| compound | space group | functional | remark | ΔH_f [eV atom⁻¹] |
|---|---|---|---|---|
| Zr8C4O | P-4m2 | rSCAN | doubtful: it includes the strain energy of another functional's geometry | -1.1 |